r²SCAN predicts that Sc3HfPt2 (Pmc21) has a formation enthalpy of -0.99 eV/atom.